a parallel bilayer of MoS2 midway between AbA BcB and AbA CaC stacking, at +1% biaxial strain, sites lettered from the bottom, anions in capitals by rev-vdW-DF2 (remark: not checked against measurements; sensitive to the choice of valence shells) → relative energy with respect to AbA BcB stacking 16.88 meV per unit cell, spacing of the atomic planes bounding the van der Waals gap 3.123 angstrom